At the HSE06 ΔSCF on r2SCAN geometries level, an O atom (of a hydroxyl; neighbours Ga at 1.96 Å (which has 4 O), Zn at 2.16 Å (4 O), Ga at 2.17 Å (5 O); H at 0.984 Å; 0.98 Å from the defect) at interstitial H (charge -1; as a hydroxyl; nearest metals Zn at 2.3 Å, Ga at 2.3 Å, Ga at 2.5 Å, Ga at 2.6 Å and Zn at 2.9 Å) in amorphous form of InGaZnO4 (remark: a learned potential made the glass; it may ionize in a larger cell; metals trap two of the electrons, and in HSE06 such forms are almost never as stable as charge +1; without the cell's charged background, about 0.2 eV higher per unit of positive charge) shows a core-level O 1s binding-energy shift (relative to its element's mean in the defect-free film) of 0.97 eV.
At the HSE06-D3(BJ)//r2SCAN+rVV10 level, the reaction Hf(CH3)2* + 2 F* → Hf vacancy + HfF2(CH3)2(g) at a top Hf atom (originally bonded to 5 F and 1 O) on amorphous HfO2 with 6.7 F per nm² (1.19 nm² cell) (remark: not checked against measurements; a state may be metastable; one patch of a glass that a learned potential made; the surface is metastable, as it has a lower form) shows a desorption energy of the etch product of 3.66 eV.
At the r2SCAN+rVV10 on rescaled PBEsol geometries level, the [001]-oriented step edge on the (110) face of MoSi2 (C11b structure, unreconstructed, one layer high, from the vicinal (210) surface with terraces 6.8 Å wide) (remark: this method missed its lab check) shows a step formation energy per period of 1337 meV and a step formation energy per length of 171.1 meV/Å.
At the HSE06-D3(BJ)//r2SCAN+rVV10 level, the etch step Br2(g) → Br (on 1 O) + Br (on 1 Ti) (Br2 breaking its Br-Br bond) on bare anatase TiO2(101) (1.16 nm² cell) (remark: not checked against measurements) shows an adsorption energy before reaction (negative if bound) of -0.61 eV and a reaction energy (from the separated reactants to the product) of 0.19 eV.
According to r2SCAN ΔSCF on r2SCAN+rVV10 geometries, an O atom (in C5MoO5; bonded to C; one of 3 alike) of reacted Mo(CO)6 (split into C5MoO5 (on W) and CO (on W)) on bare W(110) (coverage 0.88 per nm²) (remark: its lab check passed, but had no case like this; other products may be lower) has a core-level O 1s binding energy (from the Fermi level, calibrated to one measured line) of 532.29 eV.
At the HSE06 ΔSCF on r2SCAN geometries level, a P_{O} center in β-Ga2O3 (C2/m, #12) (charge +1, on the O site with 3 Ga at 1.84 to 1.94 Å, atom: O with 1 P at 1.74 Å and 2 Ga at 2.00 Å, 1.7 Å from the defect) (remark: such values missed their lab check) shows a core-level O 1s binding-energy shift (relative to the same site in the perfect crystal) of 2.27 eV and a core-level O 1s binding-energy shift (relative to the mean over O's sites in the perfect crystal) of 2.40 eV.
According to LAK + Boltzmann transport with a constant mean free path, Ir3Y2Si5 (Ibam, #72) (geometry optimized at the r²SCAN level, axis convention c < a < b) (remark: the same calculation in r2SCAN missed its lab check) has an apparent carrier density from the size of the mean Hall coefficient at 295 K of 4.17 ×10²² cm⁻³ and a Hall mobility at 295 K per nm of mean free path of 0.513 cm²/(V s).
At the HSE06//r2SCAN+rVV10 level, the reaction Br(g) → Br(surface) on initially bare Si0.5Ge0.5(100), with buckled dimers (p(2×2)), after adsorbing 6.5 Br per nm² (1.23 nm² slab cell) (remark: r2SCAN+rVV10 missed its lab check on metals; one random arrangement of the alloy) shows a mean reaction energy (from zero up to this coverage) of -3.13 eV.
At the LAK on r2SCAN geometries level, a Ga atom (neighbours O at 1.83, 1.84 and 1.88 Å; H at 1.58 Å; nearest metal Ga at 2.97 Å; 1.58 Å from the defect) at an O vacancy holding one H (charge 0; as H on metal; the missing O was bonded to 2 In and 1 Ga; nearest metals Ga at 1.8 Å, In at 2.3 Å, In at 2.6 Å, In at 3.7 Å and In at 3.7 Å) in amorphous In-Ga-O with In:Ga = 1:1 (remark: not checked against measurements; a learned potential made the glass; it may ionize in a larger cell; the isotropic part lacks core polarization; this form is never the stable one in HSE06) shows an isotropic ⁶⁹Ga hyperfine coupling of 198 MHz, a principal ⁶⁹Ga hyperfine value (smallest in size) of 190 MHz, a principal ⁶⁹Ga hyperfine value (middle in size) of 190 MHz and a principal ⁶⁹Ga hyperfine value (largest in size) of 215 MHz.
According to RPBE, Mo self-diffusion along the Σ11 (332)[1-10] symmetric tilt grain boundary in bcc Mo (remark: the same calculation in r2SCAN missed its lab check) has an activation energy including any defect formation (along [1-10]) of 2.85 eV, an activation energy including any defect formation (along [11-3]) of 2.53 eV and an activation energy in the easiest direction minus the bulk's of -1.42 eV.
According to harmonic transition-state theory on rev-vdW-DF2, CH3C(O)N* dissociation to CH2C(O)N* + H* at the (111) surface of copper (remark: this method missed its lab check on barriers) has a log10 of the forward rate constant in s⁻¹ (200 °C) of -6.1, a log10 of the forward rate constant in s⁻¹ (300 °C) of -3.0, a log10 of the forward rate constant in s⁻¹ (400 °C) of -0.7 and a log10 of the backward rate constant in s⁻¹ (300 °C, per site at unit coverages) of 8.3.
According to r2SCAN, an O atom (bonded to 1 In, 1 Ga and 2 Zn; 3.48 Å from the defect) at an O vacancy holding one H (charge -1; as H on metal; the missing O was bonded to 2 In, 1 Ga and 1 Zn; nearest metals In at 2.0 Å, Zn at 2.0 Å, Ga at 2.5 Å, In at 2.6 Å and Zn at 3.1 Å) in In-Ga-Zn oxide (amorphous, 1:3:6 metal atomic ratio) (remark: such values missed their lab check; a learned potential made the glass; the structure isn't a minimum in HSE06; metals trap two of the electrons, and in HSE06 such forms are almost never as stable as charge +1; includes a lasting rearrangement of the glass; the sign means little, as η is near 1) has a quadrupole coupling C_Q of ¹⁷O of 1.32 MHz and a field-gradient asymmetry η of 0.92.